ωB97X-D3(BJ) run on gaseous Ir(Me-amd)(cod)⁻, doublet, anion of: (1,5-cyclooctadiene)(N,N'-dimethylacetamidinato)iridium (remark: more diffuse functions might bind the anion more; the ion is at best metastable) finished: centre-to-ligand Ir–N distance = 2.029 Å, shortest distance from the central iridium atom to a ligand carbon atom = 2.079 Å, longest Ir(center)–C(ligand) distance = 2.100 Å, ∠N–Ir–N = 65 deg, N-Ir-cod angle = 148 degrees
ωB97X-D3(BJ) run on transition state of the gas-phase ligand exchange Ir(Me-amd)(CO)2 + BH3 → IrH(CO)2 + BH2N(C(CH3)(NCH3))(CH3), singlet path, step 1 of 2; Me-amd: N,N'-dimethylacetamidinate finished: Ir-N internuclear distance for the bond broken in going from reactants to products = 2.10 Å, Mayer bond order (MBO) of the Ir–N bond cleaved during the reaction = 0.80, B-H internuclear distance for the bond broken in going from reactants to products = 1.26 Å, Mayer bond order (MBO) of the B–H bond cleaved during the reaction = 0.81, r(Ir–H) for the bond made in the reaction = 2.10 Å, Mayer bond index of the Ir-H bond that the reaction creates = 0.12
ωB97X-D3(BJ) run on gas-phase protolysis Ir(MeCp)(chd) + N2H4 → Ir(NH2NH)(chd) + MeCpH, MeCpH: 1-methylcyclopentadiene, chd: 1,3-cyclohexadiene finished: new Ir–N bond length in the first product = 1.98 Å, Ir–N Mayer bond order in the first product (new bond) = 1.31, Hirshfeld partial charge on the Ir atom of the first product = 0.10 e, length of the new hydrogen–carbon bond in the second reaction product = 1.11 Å, MBO of the newly formed H–C bond in product 2 = 0.92
PBE0-D3(BJ) run on gaseous Ir(nacnac)3, nacnac: N,N'-dimethyl-2,4-pentanediiminato finished: R(Ir-N), central atom-ligand = 2.062 Å, IAO charge on the central Ir = 1.03 e, net Bader charge on the Ir center = 1.35 e
ωB97X-D3(BJ) run on product complex of the gas-phase protolysis Ir(Me-amd)(CO)2 + N2H4 → Ir(NH2NH)(CO)2 + HMe-amd, singlet; HMe-amd: N,N'-dimethylacetamidine, Me-amd: N,N'-dimethylacetamidinate finished: Ir-N internuclear distance for the bond broken in going from reactants to products = 2.12 Å, Mayer bond order (MBO) of the Ir–N bond cleaved during the reaction = 0.43, H-N internuclear distance for the bond broken in going from reactants to products = 1.93 Å, Mayer bond order (MBO) of the H–N bond cleaved during the reaction = 0.10, r(Ir–N) for the bond made in the reaction = 2.05 Å, Mayer bond index of the Ir-N bond that the reaction creates = 0.72
ωB97X-D3(BJ) run on gaseous Ir(NH2), name: amidoiridium finished: interatomic distance d(Ir-N) = 1.852 Å